Formula; Symmetry; Case; Functional; Theoretical bandgap energy [eV]; lab value
WMoS2Se2; -; sheet, +3.2% biaxial strain in its plane; HSE06; 1.54; -
ordered Sn0.75Si0.25C; No. 215; +2.4% biaxial strain parallel to (001), zero out-of-plane strain; GLLB-SC; 1.91; -
CdZn5S3Se3; P3m1; +2.25% shear strain between [1-100] and [11-20]; GLLB-SC; 2.05; -
HfZrTi2Se8; No. 25; [100], [010] shear strain component = +5.4%; LDA; 0.00; -
ordered Mg0.2Zn0.8O; No. 8; (100) plane strained biaxially by +1%; PBE; 1.04; Mg0.2Zn0.8O (alloy, wurtzite, P63mc): optical gap = 3.75 eV (film, 300 K, nominal composition, Mg fraction 0.1725 by EDX, Tauc plot of absorption)
silicon dioxide; No. 139; ε_[100] = -2%, uniaxial; PBEsol; 5.46; unstrained SiO2 (phase not stated): band gap = 9.0 eV (300 K)
Na2MgZnAs2; P-4m2; +2% biaxial strain in the (001) plane, other dimensions held; HSE06@PBE; 1.19; -
Sn2GeSiO8; No. 47; ε_[100] = -0.8%, uniaxial; HSE06@PBE; 2.79; -
CsLaCl4; R-3m; at 4.5 GPa; HSE06; 6.00; -
cubic SrTiO3; Pm-3m; on the lattice of BaTiO3; GW (G0W0 from PBE); 2.99; unstrained SrTiO3 (Pm-3m): band gap = 3.2 eV (bulk)
B1 indium(III) nitride; -; -; r²SCAN; 0.44; InN (P63mc): band gap = 0.7 eV (300 K, direct)
Ti3NbCo8; No. 115; +2% strain along [110], no Poisson relaxation; PBE; 0.00; -
MgCd2S2Se; No. 156; -; HSE06@PBE; 1.91; -
Sb3GaSe4Te2; -; two-dimensional crystal, biaxially strained in plane by +1.5%; PBE0@PBE; 1.41; -
Ga3AsSb2; No. 156; (0001) plane strained biaxially by +1%; PBE+D3; 0.00; -
ordered InP0.5As0.5; No. 115; -; GW (G0W0 from PBE); 0.62; -